Calculations on Cu2Cd3P10 (R3m) with DFT-r2SCAN yield a V/N of 19 Å3/atom.

Calculations on Li3Sn (Fm-3m) with DFT-r2SCAN yield a volumetric mass density of 3.27 g/cm^3, an E_compound − E_competing phases of 16 meV/atom, an atomization energy per atom of 2.41 eV/atom and a density of states at the Fermi energy of 0.32 per eV per atom.

With DFT-r2SCAN, we obtain for TiNiAl (P-62m) a volumetric mass density of 5.33 g/cm^3, an E_compound − E_competing phases of -6 meV/atom, an atomization energy per atom of 4.89 eV/atom and a density of states at the Fermi energy of 0.52 per eV per atom.

With DFT-PBE, we obtain for URhGa5 (P4/mmm) a V/N of 18 Å3/atom.

Calculations on Cd2CoFeO6 (R-3) with r²SCAN+U yield a net magnetic moment μ of 0.5 μB/atom.

Calculations on La2PtSi2 (C2/m) with DFT-r2SCAN yield a V/N of 24 Å3/atom.

Calculations on Lu3GaC (Pm-3m) with DFT-r2SCAN yield a shear modulus G of 84 GPa and a Young's modulus of elasticity of 194 GPa.

Calculations on CoPdO4 (P2/m) with DFT-r2SCAN yield a V/N of 9 Å3/atom.